First-principles data

formula  symmetry  system  theory  result
Ru2PtNi  P3m1  -  PW91  electronic DOS in a window of about ±0.2 eV centered on the Fermi energy 1.332 states/eV per atom; average Fermi velocity 3.165 10⁵ m/s
BaPbSn2O6  Amm2  -4.5% biaxial strain in the (100) plane  HSE06@PBE  calculated VBM–CBM gap 3.19 eV